Task: estimate the r²SCAN+rVV10 with PBEsol's Born charges and ε∞ result for rutile TiO2 with 2 Al for Ti and 1 O vacancy in 8 formula units (lowest arrangement found, (110) film clamped to the lattice of MoO2, space group P1, the ideal rutile cell's axes a ≤ b, single domain at 0 K and fixed strain) (remark: this method missed its lab check; the cell is polar, so this may be a frozen ferroelectric's response; undoped rutile TiO2 comes out much too soft).
Answer: lowest principal static permittivity 24.7, middle principal static permittivity 51.2 and highest principal static permittivity 63.6

Q: What does LDA give for a rutile TiO2 supercell (8 formula units) with 1 Hf substituting for Ti ((110) film biaxially strained by -2%, C2/m structure, indexed on the parent rutile cell with a ≤ b, single domain, clamped at constant strain, 0 K) (remark: the same calculation in r2SCAN+rVV10 missed its lab check; a very soft mode makes the permittivity uncertain normal to the film; for one orientation of the dopants; undoped rutile TiO2 comes out much too soft)?
A: The lowest principal static permittivity is 68.4, the middle principal static permittivity is 95.3 and the highest principal static permittivity is 329.

Q: What does LDA give for anatase TiO2:Y (2 Y replacing Ti, 1 O vacancy, 16-formula-unit cell) (lowest arrangement found, stress-free, space group Pm, the ideal anatase cell's axes a ≤ b, single domain at 0 K and fixed strain) (remark: the same calculation in r2SCAN+rVV10 missed its lab check; the anatase cell is probably only metastable; a very soft mode makes the permittivity uncertain along one axis; functionals disagree on whether it's polar; the cell is polar, so this may be a frozen ferroelectric's response)?
A: The lowest principal static permittivity is 22.3, the middle principal static permittivity is 44.4 and the highest principal static permittivity is 131.

Task: estimate the r²SCAN+rVV10 with PBEsol's Born charges and ε∞ result for anatase TiO2:Ga (4 Ga replacing Ti, 2 O vacancies, 8-formula-unit cell) (most stable configuration found, cell and ions fully relaxed, P1 symmetry, ideal anatase axes (a ≤ b), single-domain response at fixed strain, T = 0 K) (remark: this method missed its lab check; the anatase cell is probably only metastable; the anatase cell is partly reconstructed).
Answer: lowest principal static permittivity 13.1, middle principal static permittivity 18.7 and highest principal static permittivity 23.3

Q: What does LDA give for a rutile TiO2 supercell (8 formula units) with 5 Ge substituting for Ti (one quasi-random cell, stress-free, space group Immm, the ideal rutile cell's axes a ≤ b, single domain at 0 K and fixed strain) (remark: the same calculation in r2SCAN+rVV10 missed its lab check; undoped rutile TiO2 comes out much too soft)?
A: The lowest principal static permittivity is 23.8, the middle principal static permittivity is 37.1 and the highest principal static permittivity is 39.3.

Task: estimate the LDA result for TiO2 (anatase, 8 f.u.) with Sb on 2 of the Ti sites and N on 2 of the O sites (lowest arrangement found, stress-free, space group Pmm2, the ideal anatase cell's axes a ≤ b, single domain at 0 K and fixed strain) (remark: the same calculation in r2SCAN+rVV10 missed its lab check; functionals disagree over twofold along one direction; functionals disagree on whether it's polar; the cell is polar, so this may be a frozen ferroelectric's response).
Answer: lowest principal static permittivity 20.2, middle principal static permittivity 40.7 and highest principal static permittivity 70.6

Q: What does PBEsol give for rutile TiO2–SiO2 with (100) superlattice ordering (single-domain P2/m phase at 0 K, repeating sequence of 3 and 3 cation layers, strain clamped at the stress-free state, undistorted rutile axes) (remark: the same calculation in r2SCAN+rVV10 missed its lab check; undoped rutile TiO2 comes out much too soft)?
A: The lowest principal static permittivity is 23.0, the middle principal static permittivity is 33.7 and the highest principal static permittivity is 107.

Task: estimate the PBEsol result for perovskite SrTiO3 with 1 Sr replaced by Ba in a supercell of 4 formula units ((001) film clamped to the lattice of SrRuO3, space group Pm, pseudocubic axes a ≤ b, single domain at 0 K and fixed strain) (remark: the same calculation in r2SCAN+rVV10 missed its lab check; for one orientation of the dopants; the cell is polar, so this may be a frozen ferroelectric's response; omits the quantum motion that keeps real SrTiO3 non-polar).
Answer: lowest principal static permittivity 73.0, middle principal static permittivity 690 and highest principal static permittivity 960